Simulation summary

When a Zn atom (bonded to 4 O; 2.55 Å from the defect) at an O vacancy holding one H (charge -1; as H on metal; the missing O was bonded to 1 In, 1 Ga and 1 Zn; nearest metals In at 1.6 Å, Ga at 1.7 Å, Zn at 2.5 Å, Zn at 2.7 Å and Ga at 3.7 Å) in amorphous InGaZnO4 is calculated with r²SCAN (remark: not checked against measurements; a learned potential made the glass; metals trap two of the electrons, and in HSE06 such forms are almost never as stable as charge +1; without the cell's charged background, about 0.2 eV higher per unit of positive charge; with the core hole its sign may differ), the initial-state Zn 1s binding-energy shift (relative to its element's mean in the defect-free film) is 0.31 eV and the initial-state Zn 1s binding-energy shift (relative to the same atom without the defect) is 0.52 eV.